Within rSCAN, tetragonal ordered Zr₀.₂₅Hf₀.₇₅O₂ (space group P4̄m2, No. 115) (remark: doubtful) is found to have a m_h* (harmonic average over directions) of 2.215 m₀.
tetragonal Ge₂ZrTiO₆ (space group P4/mmm, No. 123) was studied in r²SCAN (remark: doubtful), where its m_h* (harmonic average over directions) equals 1.569 m₀.
Within vdW-DF2, monoclinic In₂BAlN₄ (space group Cm, No. 8) is found to have a m_h* (harmonic average over directions) of 1.254 m₀.
corundum-type In₂O₃ (space group R3̄c, No. 167) (+4.5% shear strain between [1-100] and [0001]) was studied in r2SCAN+D3(BJ) (remark: doubtful), where its m_h* (harmonic average over directions) equals 1.588 m₀.
Within PBEsol, a two-dimensional crystal of Sc₂Se₂Te (+3.6% biaxial strain in its plane) is found to have a m_h* (harmonic average over directions) of 0.191 m₀, an E(ε) − E(0) of 19.17 meV atom⁻¹ and a mean in-plane 2D stress (positive = tensile) of 3.196 N/m.
monoclinic ordered Ge₀.₅Si₀.₅O₂ (space group C2, No. 5) was studied in GLLB-SC (remark: doubtful), where its m_h* (harmonic average over directions) equals 5.173 m₀.
hexagonal WO3 (space group P6/mmm) (+1% uniaxial strain along [1-100]) was studied in RPBE (remark: doubtful), where its m_h* (harmonic average over directions) equals 1.833 m₀.
LaLuO3 (space group P3m1) was studied in PBE (remark: doubtful), where its m_h* (harmonic average over directions) equals 2.168 m₀.
Within PBEsol, Ba3HfTi2O9 (space group P4/mmm) (remark: doubtful) is found to have a m_h* (harmonic average over directions) of 1.134 m₀.
Cd2Zn3S4Se (space group R3m) (-2.4% biaxial strain in the (0001) plane) was studied in PBE, where its m_h* (harmonic average over directions) equals 0.331 m₀, its E(ε) − E(0) equals 9.308 meV atom⁻¹ and its average in-plane stress (σ_xx + σ_yy)/2 (tensile > 0) equals -2.704 GPa.
Cs2SnI6 (space group Fm-3m) was studied in revPBE (remark: doubtful), where its m_h* (harmonic average over directions) equals 1.459 m₀.
monoclinic WSSe (space group Cm, No. 8) (-1.5% uniaxial strain along [010]) was studied in vdW-DF-cx, where its m_h* (harmonic average over directions) equals 0.793 m₀, its E(ε) − E(0) equals 2.977 meV atom⁻¹ and its axial stress under uniaxial loading (tensile positive) equals -3.402 GPa.
orthorhombic strontium tin sulfide (Sr₂SnS₄) (space group Ama2, No. 40) (+2.4% biaxial strain in the (010) plane, other dimensions held) was studied in PBEsol, where its m_h* (harmonic average over directions) equals 0.827 m₀, its E(ε) − E(0) equals 8.367 meV atom⁻¹ and its average in-plane stress (σ_xx + σ_yy)/2 (tensile > 0) equals 2.085 GPa.
Within PBE, monoclinic ordered Sc₀.₇₅In₀.₂₅N (space group C2/m, No. 12) is found to have a m_h* (harmonic average over directions) of 0.572 m₀.
Within r2SCAN+D3(BJ), trigonal ordered InSe₀.₂₅S₀.₇₅ (space group P3̄m1, No. 164) (+1% biaxial strain in the (0001) plane) is found to have a m_h* (harmonic average over directions) of 0.290 m₀, an E(ε) − E(0) of 1.536 meV atom⁻¹ and an average in-plane stress (σ_xx + σ_yy)/2 (tensile > 0) of 0.918 GPa.
Ga2SeS (space group P63mc) (-1.5% biaxial strain in the (0001) plane, other dimensions held) was studied in PBE+D3(BJ), where its m_h* (harmonic average over directions) equals 0.337 m₀, its E(ε) − E(0) equals 4.719 meV atom⁻¹ and its average in-plane stress (σ_xx + σ_yy)/2 (tensile > 0) equals -2.004 GPa.
tetragonal strontium silver oxide (SrAg₂O₂) (space group I4₁/amd, No. 141) was studied in PBEsol, where its m_h* (harmonic average over directions) equals 0.473 m₀.
Within PBE, tetragonal Y₃Si₆N₁₁ (space group P4bm, No. 100) (+1% uniaxial strain along [001]) is found to have a m_h* (harmonic average over directions) of 1.568 m₀, an E(ε) − E(0) of 1.037 meV atom⁻¹ and an axial stress under uniaxial loading (tensile positive) of 2.878 GPa.
monoclinic ordered Si₁.₅Ge₁.₅N₄ (space group Pm, No. 6) (+0.5% biaxial strain in the (001) plane) was studied in PBE, where its m_h* (harmonic average over directions) equals 1.276 m₀, its E(ε) − E(0) equals 0.645 meV atom⁻¹ and its average in-plane stress (σ_xx + σ_yy)/2 (tensile > 0) equals 1.923 GPa.
Within SCAN, rhombohedral scandium yttrium nitride (Sc₄YN₅) (space group R3̄m, No. 166) is found to have a m_h* (harmonic average over directions) of 0.353 m₀.
trigonal La₂S₂Te (space group P3̄m1, No. 164) (on the lattice of Nd2S2Te) was studied in PBE, where its m_h* (harmonic average over directions) equals 0.491 m₀.
Within LDA, cubic ordered AlAs₀.₅Sb₀.₅ (space group F4̄3m, No. 216) is found to have a m_h* (harmonic average over directions) of 0.167 m₀.
Within PBEsol, rhombohedral cadmium indium aluminum oxide (CdInAlO₄) (space group R3m, No. 160) (+1.5% biaxial strain in the (0001) plane, other dimensions held) (remark: doubtful) is found to have a m_h* (harmonic average over directions) of 2.870 m₀.
α-AgAlO₂ was studied in PBE+D3(BJ) (remark: doubtful), where its m_h* (harmonic average over directions) equals 1.304 m₀.
Within PBEsol, cubic hafnium cobalt iridium antimonide (Hf₄CoIr₃Sb₄) (space group P4̄3m, No. 215) (+1.5% uniaxial strain along [111]) is found to have a m_h* (harmonic average over directions) of 0.339 m₀, an E(ε) − E(0) of 2.780 meV atom⁻¹ and an axial stress under uniaxial loading (tensile positive) of 3.015 GPa.
trigonal ordered In₀.₅Sc₀.₅N (space group P3m1, No. 156) (+1% uniaxial strain along [1-100]) was studied in rev-vdW-DF2 (remark: doubtful), where its m_h* (harmonic average over directions) equals 0.537 m₀.
rhombohedral nickel oxide (NiO) (space group R3̄m, No. 166) was studied in revPBE (remark: doubtful), where its m_h* (harmonic average over directions) equals 1.087 m₀. In experiments on NiO (rocksalt, Fm-3m), the hole mass is 6 m_e.
Within LAK, La2YAl3O9 (space group P4/mmm) (+1.5% biaxial strain in the (001) plane) (remark: doubtful) is found to have a m_h* (harmonic average over directions) of 0.955 m₀.
Within PBE, tetragonal lanthanum scandium aluminum oxide (La₃ScAl₂O₉) (space group P4/mmm, No. 123) is found to have a m_h* (harmonic average over directions) of 0.776 m₀.
zinc-blende SiC (+1.5% biaxial strain in the (111) plane) was studied in GLLB-SC, where its m_h* (harmonic average over directions) equals 0.571 m₀. Measurements on unstrained SiC (3C, F-43m) find a hole mass of 0.45 m_e.
rhombohedral Sn₂WSiO₈ (space group R3m, No. 160) (at 1 GPa) was studied in PBEsol, where its m_h* (harmonic average over directions) equals 3.015 m₀.
Within r²SCAN, cubic rubidium lutetium silver iodide (Rb₂LuAgI₆) (space group Fm3̄m, No. 225) is found to have a m_h* (harmonic average over directions) of 0.497 m₀.